Simulation summary

Formula & Symmetry & Functional & Remark & Highest-frequency Γ mode without LO–TO splitting [cm-1] \\
\hline
V$_2$NbCu$_3$ & #123 & DFT-r2SCAN & without LO-TO splitting & 274 \\
LuCu$_6$Se$_8$ & #225 & SevenNet-l3i5 (machine-learned potential) & without LO-TO splitting & 200 \\
Y$_2$NbCu$_6$ & #191 & DFT-PBEsol & without LO-TO splitting & 254 \\
Mg2HgZn2Te5 & I-4m2 & PET-MAD-S 1.6 (machine-learned potential) & without LO-TO splitting & 303 \\